First-principles data

Crystal, Space group, Case, Theory, Remark, Result, observed
barium titanium oxide, "P2_1/m, No. 11", -, DFT (LDA), -, theoretical smallest direct gap 3.946 eV, "BaTiO3 (P4mm): smallest direct gap = 3.05 eV (298 K, optical absorption)"
platinum(IV) oxide, "P-3m1, No. 164", lattice parameters set to NiO2 values, HSE06+D3, -, lowest optical phonon at the zone centre (negative if imaginary) 630.6 cm⁻¹, -
Al2Ga2As3Sb, "C2, No. 5", "-3% biaxial strain in (001), no Poisson relaxation", GFN1-xTB (tight binding), -, "energy relative to the unstrained cell 17.15 meV/atom; mean in-plane stress, positive in tension -3.731 GPa", -
AlPd2Y, "P6_3/mmc, No. 194", -, vdW-DF, doubtful: it includes the strain energy of another functional's geometry, formation energy -0.94 eV per atom, -
CsSnTeS2, P1, -, DFT-PBEsol, doubtful, mean electronic relative permittivity 6.079; long-wavelength refractive index (mean over directions) 2.466, -
SrZnAsH, P3m1, -, DFT-PBEsol, -, lowest optical phonon at the zone centre (negative if imaginary) 121.4 cm⁻¹, -
PtWZr6, "I4/mmm, No. 139", under 4.5 GPa pressure, DFT-PBEsol, -, volume 19.3 Å³ per atom, -
Hg6SeTe5, P3m1, -, r²SCAN0, -, theoretical smallest direct gap 0.581 eV, -